First-principles data

* MoSeS (molybdenum sulfoselenide) (P-3m1): r²SCAN and r²SCAN+rVV10 highest polar longitudinal optical phonon frequency 441 cm^-1
* Ba3InRhO6 (R-3c): r²SCAN highest polar longitudinal optical phonon frequency 564 cm^-1
* NH4CdCl3-type rubidium tin triiodide: r²SCAN and r²SCAN+rVV10 highest polar longitudinal optical phonon frequency 146 cm^-1
* Cs2Pd3S4 (Fmmm): r²SCAN and r²SCAN+rVV10 highest polar longitudinal optical phonon frequency 315 cm^-1